Computed values

[transition-state theory on RPBE//r2SCAN+rVV10] Si(111) with one H on each top Si atom, etch step (*Si)2Si(OH)2 + H2O(g) + NH3(g) → (*Si)Si(OH)3 + *SiH + NH3(g) (H2O breaking the Si-Si back bond, with NH3 as the proton's relay; once the site has reacted with 1 H2O), 1.15 nm² cell (remark: r2SCAN+rVV10 missed its lab check on barriers; a higher saddle may lie on the way): log10 of the rate constant (s⁻¹) from the adsorbed state at 25 °C = -12.2, log10 of the rate constant (s⁻¹) from the adsorbed state at 250 °C = -1.9, log10 of the rate constant (s⁻¹) from the adsorbed state at 600 °C = 3.6
[transition-state theory on rev-vdW-DF2//r2SCAN+rVV10] non-crystalline SiO2 with 4.1 surface OH per nm², reaction O-H* + O-AlEt2* → (O)2AlEt* + C2H6 (later ligand exchange; following O-H* + AlEt3 → O-AlEt2* + C2H6; the grafted Al is bonded to one O and one OH of the surface), 1.45 nm² cell (remark: r2SCAN+rVV10 missed its lab check on barriers; a higher saddle may lie on the way; one patch of a glass that a learned potential made): log10[k(100 °C)/s⁻¹] = 6.3, log10[k(200 °C)/s⁻¹] = 7.5, log10[k(300 °C)/s⁻¹] = 8.3, log10[k(400 °C)/s⁻¹] = 8.9
[transition-state theory on r2SCAN+rVV10] otherwise clean Si(001)-(2×1) with one subsurface Ge atom directly below the reaction site, reaction SiH2* → SiH* + H* (decomposition of an adsorbed fragment; the group's H moves to a surface Si atom that is bonded to its site) bridging neighbouring atoms of two dimers in one row (Si and Si), 2.36 nm² cell (remark: this method missed its lab check on barriers; a state with two lone dangling bonds may have a lower, spin-polarized form): log10[k(400 °C)/s⁻¹] = 6.0, log10[k(600 °C)/s⁻¹] = 7.6, log10[k(800 °C)/s⁻¹] = 8.6, log10[k(1000 °C)/s⁻¹] = 9.4